At the r2SCAN shifted to the HSE06 gap level, Ca3 O12 Se4 Zn1 (I4$_{1}$/a, #88) shows an ordinary index n$_{o}$ at 589 nm (E ⊥ c) of 1.77 and a n$_{c}$(589 nm) of 1.76.
According to r2SCAN+rVV10 shifted to the HSE06 gap, C6H14Cl2N2O2Zn (P-1) has a refractive index at 589 nm in a direction 28° from the b axis of 1.56, a n(589 nm) at 13° from the a axis of 1.66 and a RI at 589 nm (37° from the c axis) of 1.69.
According to r2SCAN shifted to the HSE06 gap, Mg1 S3 Zr1 (P2$_{1}$/m, #11) has a n(589 nm) at 23° from the a axis of 2.75, a RI at 589 nm (34° from the c axis) of 3.14 and a refractive index along the b axis at 589 nm of 3.18.
According to r2SCAN shifted to the HSE06 gap, K2(H6TeO6)(NO3)2·2H2O (P21/c) has a n(589 nm) at 38° from the a axis of 1.46, a RI at 589 nm (27° from the c axis) of 1.60 and a refractive index along the b axis at 589 nm of 1.62.